First-principles data

According to r2SCAN, Tl2NpTa3O12 (space group R-3m, No. 166) has a mean Bader effective charge Q_B of Tl of 0.87 e, a mean Bader effective charge Q_B of Np of 2.99 e, a mean Bader effective charge Q_B of Ta of 3.07 e and a mean Bader effective charge Q_B of O of -1.16 e.

According to r2SCAN+rVV10, Ba3LaInSe6 (space group R-3c, No. 167) has a mean Bader effective charge Q_B of Ba of 1.46 e, a mean Bader effective charge Q_B of La of 1.81 e, a mean Bader effective charge Q_B of In of 1.20 e and a mean Bader effective charge Q_B of Se of -1.23 e.

According to r2SCAN+rVV10, AgOsOCl4 (space group P-1, No. 2) has a mean Bader effective charge Q_B of Ag of 0.71 e, a mean Bader effective charge Q_B of Os of 1.90 e, a mean Bader effective charge Q_B of O of -0.88 e and a mean Bader effective charge Q_B of Cl of -0.43 e.

According to r2SCAN+U, GdYb2VO6 (space group C2/m, No. 12) has a mean Bader effective charge Q_B of Gd of 2.08 e, a mean Bader effective charge Q_B of Yb of 1.91 e, a mean Bader effective charge Q_B of V of 2.21 e and a mean Bader effective charge Q_B of O of -1.35 e.

According to r2SCAN, Hf3Pd (space group Cmcm, No. 63) has a mean Bader effective charge Q_B of Hf of 0.66 e and a mean Bader effective charge Q_B of Pd of -1.98 e.

At the r2SCAN level, La2Pt2Ga (space group Cmmm) shows a mean Bader effective charge Q_B of La of 1.50 e, a mean Bader effective charge Q_B of Pt of -1.26 e and a mean Bader effective charge Q_B of Ga of -0.49 e.

At the r2SCAN level, AgAuZn4 (space group C2/m, No. 12) shows a mean Bader effective charge Q_B of Ag of -0.27 e, a mean Bader effective charge Q_B of Au of -0.85 e and a mean Bader effective charge Q_B of Zn of 0.28 e.

According to r2SCAN+rVV10, C12H34B12N4 (space group P-1, No. 2) has a mean Bader effective charge Q_B of C of 0.42 e, a mean Bader effective charge Q_B of H of -0.17 e, a mean Bader effective charge Q_B of B of 0.50 e and a mean Bader effective charge Q_B of N of -1.34 e.

According to r2SCAN+rVV10, Tl2ThTe3 (space group C2/m, No. 12) has a mean Bader effective charge Q_B of Tl of 0.47 e, a mean Bader effective charge Q_B of Th of 2.02 e and a mean Bader effective charge Q_B of Te of -0.99 e.

According to r2SCAN+rVV10, Sr3SeS2 (space group Immm, No. 71) has a mean Bader effective charge Q_B of Sr of 1.52 e, a mean Bader effective charge Q_B of Se of -1.49 e and a mean Bader effective charge Q_B of S of -1.53 e.

According to r2SCAN, Sc2PdGa (space group P4/mmm, No. 123) has a mean Bader effective charge Q_B of Sc of 1.53 e, a mean Bader effective charge Q_B of Pd of -1.72 e and a mean Bader effective charge Q_B of Ga of -1.34 e.

According to r2SCAN, Y2MgAu4Zn3 (space group P-4m2, No. 115) has a mean Bader effective charge Q_B of Y of 1.82 e, a mean Bader effective charge Q_B of Mg of 1.55 e, a mean Bader effective charge Q_B of Au of -1.34 e and a mean Bader effective charge Q_B of Zn of 0.06 e.

According to r2SCAN, HfRh3Ga2 (space group P-3m1, No. 164) has a mean Bader effective charge Q_B of Hf of 1.73 e, a mean Bader effective charge Q_B of Rh of -0.89 e and a mean Bader effective charge Q_B of Ga of 0.46 e.

At the r2SCAN level, CaAgZn3 (space group I4mm) shows a mean Bader effective charge Q_B of Ca of 1.42 e, a mean Bader effective charge Q_B of Ag of -0.83 e and a mean Bader effective charge Q_B of Zn of -0.20 e.

According to r2SCAN, MnCu6Au2 (space group C2/m) has a mean Bader effective charge Q_B of Mn of 0.90 e, a mean Bader effective charge Q_B of Cu of 0.08 e and a mean Bader effective charge Q_B of Au of -0.68 e.

According to r2SCAN, Cs2Au3Tl (space group Pmma, No. 51) has a mean Bader effective charge Q_B of Cs of 0.74 e, a mean Bader effective charge Q_B of Au of -0.48 e and a mean Bader effective charge Q_B of Tl of -0.04 e.

According to r2SCAN, Sc3AgAl3Sn2 (space group P-62m, No. 189) has a mean Bader effective charge Q_B of Sc of 1.47 e, a mean Bader effective charge Q_B of Ag of -2.39 e, a mean Bader effective charge Q_B of Al of 0.77 e and a mean Bader effective charge Q_B of Sn of -2.15 e.

At the r2SCAN level, MnPd3In2 (space group Cmmm, No. 65) shows a mean Bader effective charge Q_B of Mn of 0.87 e, a mean Bader effective charge Q_B of Pd of -0.69 e and a mean Bader effective charge Q_B of In of 0.60 e.

At the r2SCAN level, MgAg2Zn9 (space group P6/mmm, No. 191) shows a mean Bader effective charge Q_B of Mg of 1.57 e, a mean Bader effective charge Q_B of Ag of -0.40 e and a mean Bader effective charge Q_B of Zn of -0.08 e.

According to r2SCAN+rVV10, C6H2Cl3OTl (space group C2/c, No. 15) has a mean Bader effective charge Q_B of Tl of 0.77 e, a mean Bader effective charge Q_B of H of 0.11 e, a mean Bader effective charge Q_B of C of 0.18 e, a mean Bader effective charge Q_B of O of -1.25 e and a mean Bader effective charge Q_B of Cl of -0.27 e.

At the r2SCAN level, CaRhIr2Al4 (space group R-3m, No. 166) shows a mean Bader effective charge Q_B of Ca of 1.39 e, a mean Bader effective charge Q_B of Rh of -1.91 e, a mean Bader effective charge Q_B of Ir of -3.44 e and a mean Bader effective charge Q_B of Al of 1.85 e.

At the r2SCAN level, MgZrNi (space group Cmcm, No. 63) shows a mean Bader effective charge Q_B of Mg of 0.55 e, a mean Bader effective charge Q_B of Zr of 1.24 e and a mean Bader effective charge Q_B of Ni of -1.78 e.

According to r2SCAN, MgGa2P2 (space group P63/mmc, No. 194) has a mean Bader effective charge Q_B of Mg of 1.67 e, a mean Bader effective charge Q_B of Ga of 0.65 e and a mean Bader effective charge Q_B of P of -1.48 e.

At the r2SCAN level, Ni5Cu7 (space group Cmmm) shows a mean Bader effective charge Q_B of Ni of -0.03 e and a mean Bader effective charge Q_B of Cu of 0.02 e.

At the r2SCAN level, Zr3MoRh2 (space group P-3m1, No. 164) shows a mean Bader effective charge Q_B of Zr of 1.43 e, a mean Bader effective charge Q_B of Mo of -1.04 e and a mean Bader effective charge Q_B of Rh of -1.63 e.

At the r2SCAN level, CrPd2Pt5 (space group I4/mmm, No. 139) shows a mean Bader effective charge Q_B of Cr of 1.22 e, a mean Bader effective charge Q_B of Pd of 0.09 e and a mean Bader effective charge Q_B of Pt of -0.28 e.

At the r2SCAN level, Tm5(BO3)2F9 (space group C2/c, No. 15) shows a mean Bader effective charge Q_B of Tm of 2.35 e, a mean Bader effective charge Q_B of B of 2.43 e, a mean Bader effective charge Q_B of O of -1.55 e and a mean Bader effective charge Q_B of F of -0.81 e.

According to r2SCAN, Ba3Pt2Ag4 (space group C2/m) has a mean Bader effective charge Q_B of Ba of 1.32 e, a mean Bader effective charge Q_B of Pt of -1.14 e and a mean Bader effective charge Q_B of Ag of -0.42 e.

According to r2SCAN, InNb2S4 (space group Imm2, No. 44) has a mean Bader effective charge Q_B of In of 0.73 e, a mean Bader effective charge Q_B of Nb of 1.64 e and a mean Bader effective charge Q_B of S of -1.00 e.

According to r2SCAN+rVV10, BiN3S4Cl4 (space group P-1, No. 2) has a mean Bader effective charge Q_B of Bi of 1.74 e, a mean Bader effective charge Q_B of N of -1.60 e, a mean Bader effective charge Q_B of S of 1.39 e and a mean Bader effective charge Q_B of Cl of -0.63 e.

At the r2SCAN level, Ti2PdPt5 (space group Pbam, No. 55) shows a mean Bader effective charge Q_B of Ti of 1.68 e, a mean Bader effective charge Q_B of Pd of -0.28 e and a mean Bader effective charge Q_B of Pt of -0.62 e.

At the r2SCAN level, Mg4TaRh5 (space group P4/mmm) shows a mean Bader effective charge Q_B of Mg of 1.58 e, a mean Bader effective charge Q_B of Ta of 1.46 e and a mean Bader effective charge Q_B of Rh of -1.56 e.